Computed values

Q: What does r2SCAN+rVV10 give for the reaction NH3 → NH2* + H* (dissociative adsorption) on TiO2(101) (anatase), bare (in-plane supercell area of 1.16 nm²)?
A: The length of the new H-O bond in the product is 0.98 Å and the length of the new N-Ti bond in the product is 1.93 Å.